DFT results

1. Rb2Np3O8(TeO3)2 [P-1]: DFT-r2SCAN net magnetization 0.0 μB per atom
2. MgCoGa2 [P21/c]: DFT-r2SCAN elastic modulus c46 -1.7 GPa
3. SrPaF6 [Fm-3m]: r²SCAN shifted to the HSE06 gap RI (long-wavelength limit) 1.36, optical dielectric constant 1.86, refractive index n (λ = 589 nm) 1.37, reciprocal dispersive power 65, photon energy hν at the 1 per micron onset of direct absorption 5.27 eV, computed energy difference ΔE (absorption onset minus band gap) 1.97 eV
4. Ag2Zn5Ga5 [C2/m]: DFT-r2SCAN 450 nm reflectance 81 %, 550 nm reflectance 81 %, 633 nm reflectance 81 %, 650 nm reflectance 82 %
5. FrHS2O6F2 [C2/c]: DFT-r2SCAN mean Bader charge on francium atoms 0.97 e, mean Bader charge on hydrogen atoms 0.68 e, mean Bader charge on sulfur atoms 4.05 e, mean Bader charge on oxygen atoms -1.38 e, mean Bader charge on fluorine atoms -0.73 e
6. MnZr2TaO8 [C2/m]: DFT-HSE06 magnitude of the largest Mn magnetic moment within atomic spheres 3.40 μ_B
7. NaTlNpCl5 [C2/c]: r²SCAN+rVV10 absolute local spin moment on Np including SOC 3.55 μ_B, net spin magnetisation including spin-orbit coupling 3.88 μB per formula unit
8. PuF5 [I4/m]: DFT-HSE06 computed bandgap energy 3.7 eV
9. LiAgInF5 [C2/c]: DFT-r2SCAN density-of-states mass of conduction electrons 0.58 m0, 300 K effective density of conduction-band states NC 1.1e+19 cm⁻³, energy distance from the lowest conduction band to the next 2.63 eV, mh* 24 m0, hole density-of-states effective mass 22 m0, effective DOS Nv (T = 300 K) 2.5e+21 cm⁻³
10. IrPt6Zn [C2/m]: DFT-r2SCAN mean atoms-in-molecules (AIM) basin volume for Ir 14.9 Å^3, mean atoms-in-molecules (AIM) basin volume for Pt 15.8 Å^3, mean atoms-in-molecules (AIM) basin volume for Zn 9.9 Å^3
11. TlBr2 [I4_1/a]: r²SCAN+rVV10 shifted to the HSE06 gap refractive index for 589 nm light polarised normal to the c axis 2.33, refractive index along the c axis at 589 nm 2.32
12. Zr5GaSb3 [P6_3/mcm]: DFT-r2SCAN bare Drude plasma energy 2.28 eV, smallest principal value of unscreened ħω_p 2.20 eV, lowest-energy plasmon 17.24 eV, −ε1/ε2 at 633 nm 0.02, opaque-surface solar absorptance α_sol 44 %, luminous transmittance T_lum for a 10 nm thin film 27 %